First-principles data

Boltzmann equation in PET-MAD, on a structure that the potential relaxed and DFT didn't predicts that YVO4 in I41/amd (temperature: 300, grain: 20) has a mean lattice thermal conductivity in grains of 20 nm at 300 K by the Boltzmann equation in a learned potential of 4.41 W/(m K).
Boltzmann equation in PET-MAD, on a structure that the potential relaxed and DFT didn't gives ZnIn₂SnP₄ in I-42m (temperature: 300, grain: 20) a mean lattice thermal conductivity in grains of 20 nm at 300 K by the Boltzmann equation in a learned potential of 3.83 W/(m K).
Boltzmann equation in PET-MAD, on a structure that the potential relaxed and DFT didn't predicts that BiO2 in C2/c (temperature: 300, grain: 20) has a mean lattice thermal conductivity in grains of 20 nm at 300 K by the Boltzmann equation in a learned potential of 2.38 W/(m K).
Boltzmann equation in PET-MAD, on a structure that the potential relaxed and DFT didn't gives ZnGa₂Te₄ in I-4 (temperature: 300, grain: 20) a mean lattice thermal conductivity in grains of 20 nm at 300 K by the Boltzmann equation in a learned potential of 1.45 W/(m K).
Boltzmann equation in PET-OMat, on a structure that the potential relaxed and DFT didn't gives CaV₃O₇ in Pnma (temperature: 300, grain: 20) a mean lattice thermal conductivity in grains of 20 nm at 300 K by the Boltzmann equation in a learned potential of 2.09 W/(m K).
Boltzmann equation in PET-OMat, on a structure that the potential relaxed and DFT didn't predicts that ZnNiMnO₄ in P4₃22 (temperature: 300, grain: 20) has a mean lattice thermal conductivity in grains of 20 nm at 300 K by the Boltzmann equation in a learned potential of 3.94 W/(m K).
Boltzmann equation in PET-OMat, on a structure that the potential relaxed and DFT didn't predicts that Mg₂SiO₄ in Pnma (temperature: 300, grain: 20) has a mean lattice thermal conductivity in grains of 20 nm at 300 K by the Boltzmann equation in a learned potential of 4.08 W/(m K).
Boltzmann equation in PET-MAD, on a structure that the potential relaxed and DFT didn't gives ordered Hg₀.₅Cd₀.₅S in P3m1 (temperature: 300, grain: 20) a mean lattice thermal conductivity in grains of 20 nm at 300 K by the Boltzmann equation in a learned potential of 0.91 W/(m K).
Boltzmann equation in PET-MAD, on a structure that the potential relaxed and DFT didn't predicts that pyrochlore Lu₂Sn₂O₇ (temperature: 300, grain: 20) has a mean lattice thermal conductivity in grains of 20 nm at 300 K by the Boltzmann equation in a learned potential of 1.85 W/(m K).
Boltzmann equation in PET-MAD, on a structure that the potential relaxed and DFT didn't predicts that ordered CaTe₀.₂₅Se₀.₇₅ in R3m (temperature: 300, grain: 20) has a mean lattice thermal conductivity in grains of 20 nm at 300 K by the Boltzmann equation in a learned potential of 1.77 W/(m K).
Boltzmann equation in PET-MAD, on a structure that the potential relaxed and DFT didn't predicts that Ga₂SiO₅ in I4₁/amd (temperature: 300, grain: 20) has a mean lattice thermal conductivity in grains of 20 nm at 300 K by the Boltzmann equation in a learned potential of 5.46 W/(m K).
Boltzmann equation in PET-MAD, on a structure that the potential relaxed and DFT didn't gives CaMg2Al2N4 in P1 (temperature: 300, grain: 20) a mean lattice thermal conductivity in grains of 20 nm at 300 K by the Boltzmann equation in a learned potential of 2.86 W/(m K).
Boltzmann equation in PET-MAD, on a structure that the potential relaxed and DFT didn't gives Zn2VN3 in Cmc21 (temperature: 300, grain: 20) a mean lattice thermal conductivity in grains of 20 nm at 300 K by the Boltzmann equation in a learned potential of 4.71 W/(m K).